At the rev-vdW-DF2 level, RhZn [#221] shows a nearest-neighbor Rh-Rh distance of 3.003 Å, a d$_{min}$(Rh-Zn) of 2.601 Å and a nearest-neighbor Zn-Zn distance of 3.003 Å.
According to PBEsol (partly with r²SCAN force constants) + T-matrix and Boltzmann transport, a selenium-for-phosphorus substitution in zinc-blende indium phosphide (q = +1, n$_{def}$ = 1 × 10²⁰ cm⁻³, no scattering by free carriers) (remark: the same calculation in r2SCAN missed its lab check on dopants that give free carriers; the defect's scattering is probably a little low) has a lattice thermal conductivity at room temperature with defect scattering from force-constant changes only of 34.6 W m⁻¹ K⁻¹.
At the r²SCAN+rVV10 level, monoclinic HfO$_2$, space group P21/c, with Ti substituted on 6.25% of the cation sublattice (coherent with the (001) plane of the polar phase at -2% biaxial strain, in its own most stable orientation, one SQS supercell (Hf$_{30}$Ti$_2$O$_{64}$)) shows a mean Ti charge state from Bader partitioning, positive for electron loss of 2.35 e, a mean Hf charge state from Bader partitioning, positive for electron loss of 2.71 e and a mean O charge state from Bader partitioning, positive for electron loss of -1.34 e.
According to optB88-vdW//r²SCAN+rVV10, the reaction O-H* + Hf(MeCp)2Me(OMe) → O-Hf(MeCp)2(OMe)* + CH4 (Hf(MeCp)2Me(OMe) = methoxo(methyl)bis(methylcyclopentadienyl)hafnium) at a full inhibitor layer of bis(dimethylamino)dimethylsilane (bound by SiMe2(NMe2)2 + H* → SiC4H12N* + C2H7N; 2.1 per nm²) on a-SiO$_2$ (4.1 OH/nm²) (supercell area of 1.45 nm²) (remark: not checked against measurements; one patch of a glass that a learned potential made; the slab has a lower form) has a ΔE$_{TS}$ (vs. separated reactants) of 0.27 eV, a barrier height measured from the adsorbed state of 1.55 eV, a change in transition-state energy due to the inhibitor (inhibited − uninhibited, most favorable site on each) of 1.33 eV, a ΔE$_{rxn}$ (separated reactants → adsorbed products) of -0.48 eV and an overall energy change of reaction from isolated reactants to isolated products of -1.23 eV.
According to PBEsol, anatase TiO2 with 1 Pb for Ti and 1 O vacancy in 8 formula units (lowest arrangement found, stress-free, space group Cm) (remark: not checked against measurements; the anatase cell is partly reconstructed) has a lowest Γ-point optical phonon frequency (23-atom cell, no LO-TO splitting) of 49 cm-1 and a highest Γ-point optical phonon frequency (23-atom cell, without LO-TO splitting) of 923 cm-1.
At the r²SCAN-D4//ωB97X-D3(BJ) level, gaseous SiMeCl2 (name: dichloro(methyl)silicon) (remark: not checked against measurements) shows a vertical ionization potential of 8.50 eV, an IP_ad of 7.36 eV, an electron affinity at the fixed neutral geometry of 1.08 eV and a vertical photodetachment energy of the anion of 2.70 eV.
At the r²SCAN + a Boltzmann size-effect model level, BLuNi$_4$ [#191] ((0001) single crystal, transport along [11-20], fully diffuse surface scattering (p = 0)) (remark: not checked against measurements; its bulk resistivity comes from a calculation that missed its lab check) shows a 295 K resistivity of a square nanowire, 5 nm × 5 nm cross-section of 61.0 micro-ohm cm, a 295 K resistivity of a square nanowire, 10 nm × 10 nm cross-section of 44.1 micro-ohm cm and a 295 K resistivity of a square nanowire, 20 nm × 20 nm cross-section of 35.2 micro-ohm cm.
At the ωB97M-V//ωB97X-D3(BJ) level, the metathesis reaction SiF₄ + AlCl₃ → SiClF₃ + AlCl₂F in the gas phase (remark: not checked against measurements; the saddle lies below the separated products) shows an enthalpy of activation at 298 K (singlet pathway, from separated reactants) of 19.4 kJ mol⁻¹.
At the r²SCAN on HSE06 geometries level, a pair made of a nitrogen vacancy and interstitial hydrogen in wurtzite gallium nitride [#186] (charge +1, spin 1/2, about Cs symmetry, nucleus: N with 4 Ga at 1.90 to 1.95 Å, 4.76 Å from the atom with the most spin) (remark: this charge is never the stable one) shows a ¹⁴N nuclear quadrupole coupling constant of 0.22 MHz and a net unpaired spin inside the atomic Voronoi polyhedron of 0.028 electrons.
According to B2GP-PLYP-D3(BJ)//ωB97X-D3(BJ), the gas-phase dissociative electron attachment e⁻ + SiF3(NCO) → SiF3 + NCO⁻ (remark: not checked against measurements) has a reaction threshold energy from thermochemistry at 0 K of 1.96 eV.
At the HSE06 level, interstitial aluminum in AsGeSe [#52] (remark: a lower state may be missing; this method missed its lab check) shows a charge-state transition level (3+/+) referenced to the VBM of 1.13 eV, a charge-state transition level (3+/+) under the CBM of 1.18 eV, a charge-state transition level (+/-) referenced to the VBM of 1.56 eV and a charge-state transition level (+/-) under the CBM of 0.75 eV.
According to HSE06, a ruthenium-for-zirconium substitution in tetragonal zirconia (Δμ$_i$ = 0 for all elements, relative to the elemental phases) (remark: a hybrid suits this metal reservoir poorly; not checked against measurements) has a defect formation energy at mid-gap of 8.97 eV, a lowest-formation-energy charge state at midgap of 0.00 e, a formation energy in the +4 charge state with the Fermi level at the valence band maximum of 2.32 eV, a formation energy in the +1 charge state with the Fermi level at the valence band maximum of 6.63 eV, a formation energy in the 0 charge state with the Fermi level at the valence band maximum of 8.97 eV and a formation energy in the -1 charge state with the Fermi level at the valence band maximum of 12.08 eV.